Task: estimate the LC-ωPBE result for NaLi2MoF6 (R-3).
Answer: GH 24.80 GPa, VRH Young's modulus 64.39 GPa, elastic stiffness c11 83.12 GPa, elastic stiffness c12 30.69 GPa, elastic stiffness c13 37.64 GPa and elastic stiffness c33 105.8 GPa

Task: estimate the MACE-MPA-0 (machine-learned potential) result for Nb4Li3 (P6/mmm) (remark: doubtful: the cell is unstable against strain in DFT).
Answer: GH 29.11 GPa, VRH Young's modulus 78.09 GPa, elastic stiffness c11 120.2 GPa, elastic stiffness c12 77.05 GPa, elastic stiffness c13 47.94 GPa and elastic stiffness c33 152.4 GPa

Task: estimate the PET-OMat-S (machine-learned potential) result for TiVN (P4/nmm).
Answer: GH 112.5 GPa, VRH Young's modulus 286.9 GPa, elastic stiffness c11 338.1 GPa, elastic stiffness c12 151.6 GPa, elastic stiffness c13 137.5 GPa and elastic stiffness c33 379.3 GPa

Task: estimate the PET-OMat-S+D3(BJ) (machine-learned potential) result for Al3As2N (Cmc21).
Answer: GH 50.34 GPa, VRH Young's modulus 129.6 GPa, maximum zone-centre vibrational frequency of the computational cell 621.5 cm^-1, ΔE_mix vs. P63mc AlN and P63mc AlAs 117.8 meV/atom, Poisson's ratio (Voigt–Reuss–Hill average) 0.288 and polycrystalline P-wave velocity 6.600 km/s

Task: estimate the PBEsol result for Li2TlPO4 (I-42m).
Answer: GH 12.39 GPa, VRH Young's modulus 34.96 GPa, elastic stiffness c11 97.14 GPa, elastic stiffness c12 69.33 GPa and elastic stiffness c13 41.91 GPa

Q: What does PBEsol give for scandium(III) selenide (Immm)?
A: The GH is 33.75 GPa, the VRH Young's modulus is 82.63 GPa, the Poisson's ratio (Voigt–Reuss–Hill average) is 0.224, the polycrystalline P-wave velocity is 4.538 km/s and the transverse sound velocity vt of the polycrystalline aggregate is 2.706 km/s.

Task: estimate the MACE-MPA-0 (machine-learned potential) result for VNi2Zn (P4/mmm).
Answer: GH 70.24 GPa, VRH Young's modulus 184.5 GPa, elastic stiffness c11 250.8 GPa, elastic stiffness c12 86.14 GPa, elastic stiffness c13 142.9 GPa and elastic stiffness c33 249.9 GPa

Task: estimate the PET-OMat-S (machine-learned potential) result for AuPt2Zn (P4/mmm).
Answer: GH 44.92 GPa, VRH Young's modulus 124.5 GPa, elastic stiffness c11 219.5 GPa, elastic stiffness c12 155.0 GPa, elastic stiffness c13 168.3 GPa and elastic stiffness c33 218.6 GPa